Simulation summary

| crystal | space group | functional | ΔE_mix vs. P4/mmm Ti3RhCo2 and P4/mmm Ti3RhMn2 [meV per atom] | Poisson's ratio (Hill) | longitudinal wave velocity of the polycrystalline aggregate [km/s] | shear sound speed (polycrystalline) [km/s] | Debye temperature from elastic constants [K] |
|---|---|---|---|---|---|---|---|
| CoMnRhTi3 | I4/mmm, no. 139 | r2SCAN meta-GGA | -6.258 | 0.295 | 6.421 | 3.462 | 481.7 |